rVV10 gives Pt3TeS5 (space group Cm) (-1.5% uniaxial strain along [010]) (remark: without LO-TO splitting) a highest optical phonon frequency at Γ of 329 1/cm.
optB86b-vdW predicts that Pt2ZrS3Se3 (space group P3m1) (at 2 GPa) has a near-Fermi-level density of states (DOS, window half-width ≈ 0.2 eV) of 0.135 states/eV per atom.
LDA gives MoRb2OBr5 (space group I4mm) (at the lattice parameters of Cs2MoOBr5) a total magnetic moment per atom of 0.11 μB per atom.
r2SCAN0 gives BiSc$_3$Se$_4$Te$_2$ (space group Cm) a computed smallest valence-to-conduction band gap at the same k-point of 2.548 eV.
HSE06+BSE gives PbCl$_2$ (space group P2$_1$/m) a binding energy of the lowest zero-momentum exciton of 0.585 eV and an index of refraction at 589 nm (excitons included) of 2.378. In the lab, PbCl2 (cotunnite, Pnma) shows a refractive index of 2.199 (at 589 nm).
GW (G0W0 from HSE06) predicts that Bi$_2$SrO$_4$ (space group R-3m) ([11-20] axis strained uniaxially by +4.5%) has a computed smallest valence-to-conduction band gap at the same k-point of 3.829 eV.
r²SCAN predicts that Ti$_3$ZrHf$_2$N$_6$ (space group C2/m) (+1.6% strain along the [100] axis, no transverse cell relaxation) has a near-Fermi-level density of states (DOS, window half-width ≈ 0.4 eV) of 0.394 states/eV per atom, a strain energy of 4.001 meV/atom and a uniaxial stress (+ tensile, − compressive) of 7.362 GPa.
r²SCAN predicts that KRbO (space group R-3m) has an a of 4.610 Å, a lattice constant c of 23.18 Å, a volumetric mass density of 3.282 g/cc and a mean nearest-neighbour distance of 2.753 Å.
r²SCAN gives PbCs$_2$BrI$_3$ (space group Immm) a V/N of 51.7 A^3/atom.
r²SCAN predicts that Mg3ZnZr4Bi4 (space group I4mm) has a near-Fermi-level density of states (DOS, window half-width ≈ 0.4 eV) of 0.427 states/eV per atom, a highest Gamma-point phonon wavenumber of the calculated cell of 242.6 1/cm and an enthalpy of mixing ΔH$_{mix}$ from the P4/nmm end members MgZrBi and ZnZrBi of 7.327 meV/atom.
SevenNet-l3i5 (machine-learned potential) predicts that BaAsO$_3$ (space group Fm-3m) has a ΔE$_f$ of -1.85 eV/atom.
r2SCAN+D3(BJ) predicts that chalcopyrite MgSiAs$_2$ (space group I-42d) (ε$_{biax}$ = +1.5% in the (001) plane) has a strain energy of 2.286 meV/atom and an average in-plane stress (tensile positive) of 1.054 GPa.